Computed values

Calculations on a surface O atom (bonded to H and Si, and to Al of the adsorbate; donating an H bond to O; 0.1 Å above the adsorbate-free surface's top heavy atom) beside intact adsorbed AlEt3 on SiO₂(0001) (α-quartz, 9.7 geminal silanols/nm²) (coverage 0.70 per nm²) with r²SCAN on r²SCAN+rVV10 geometries yield a net Bader charge of the oxygen atom in the ground state of -1.56 e and a q_Bader(O) with the core hole (hole charge included) of -0.95 e.